First-principles data

According to HSE06 hybrid DFT, a complex of a monovacancy and an antimony substitutional in Si (charge 0, spin 1/2, about Cs symmetry, nucleus: Sb with 3 Si at 2.57 to 2.59 Å, part of the defect, 3.58 Å from the atom with the most spin) (remark: the ground state is unsure; the isotropic part lacks core polarization) has an isotropic ¹²¹Sb hyperfine coupling constant of 396 MHz and an axial hyperfine parameter b of ¹²¹Sb (A∥ = A_iso + 2b) of -11.4 MHz.
At the HSE06 hybrid DFT level, Sb on Si's site in beta-Si3N4 (P63/m) (charge 0, spin 1/2, about Cs symmetry, nucleus: Sb with 4 N at 1.99 to 2.03 Å, part of the defect and with the most spin) (remark: this charge is never the stable one; the isotropic part lacks core polarization) shows an isotropic ¹²¹Sb hyperfine coupling constant of 9931 MHz and an axial hyperfine parameter b of ¹²¹Sb (A∥ = A_iso + 2b) of 133 MHz.
According to r2SCAN on HSE06 geometries, antimony substituting for aluminum in corundum (Al2O3) (charge +1, spin 1/2, about C3 symmetry, nucleus: Sb with 6 O at 2.03 to 2.11 Å, part of the defect and with the most spin) (remark: this charge is never the stable one; the isotropic part lacks core polarization; in a test radical the isotropic part was over 25% off the all-electron value) has an isotropic ¹²¹Sb hyperfine coupling constant of 17553 MHz and an axial hyperfine parameter b of ¹²¹Sb (A∥ = A_iso + 2b) of 52.5 MHz.
At the PBEsol on HSE06 geometries level, Sb on Zn's site in wurtzite ZnO (P63mc) (charge +2, spin 1/2, about C3v symmetry, nucleus: Sb with 4 O at 1.99 Å, part of the defect and with the most spin) (remark: this charge is never the stable one; the isotropic part lacks core polarization; in a test radical the isotropic part was over 25% off the all-electron value) shows an isotropic ¹²¹Sb hyperfine coupling constant of 8197 MHz and an axial hyperfine parameter b of ¹²¹Sb (A∥ = A_iso + 2b) of 2.84 MHz.
According to DD-PBE0 on HSE06 geometries, antimony substituting for gallium in GaN (charge +1, spin 1/2, about C3v symmetry, nucleus: Sb with 4 N at 2.07 to 2.12 Å, part of the defect, 2.12 Å from the atom with the most spin) (remark: the isotropic part lacks core polarization) has an isotropic ¹²¹Sb hyperfine coupling constant of 9708 MHz and an axial hyperfine parameter b of ¹²¹Sb (A∥ = A_iso + 2b) of -4.32 MHz.